TaCo₄Zn₃ [I4/mmm]
functional: r2SCAN
bandgap calculated with spin–orbit coupling (SOC): 0.00 eV

LaCo [P6₃/mmc]
functional: r2SCAN
d(log moment)/d(log volume): 1.46
bulk modulus under hydrostatic loading: 57.7 GPa

KO₃ [I4/mcm]
functional: r2SCAN
average Bader volume of K: 19.9 Å^3
average Bader volume of O: 15.2 Å^3

VFeBeAl [F4̄3m]
functional: r2SCAN
average Bader volume of V: 10.6 Å^3
average Bader volume of Fe: 21.2 Å^3
average Bader volume of Be: 5.9 Å^3
average Bader volume of Al: 6.6 Å^3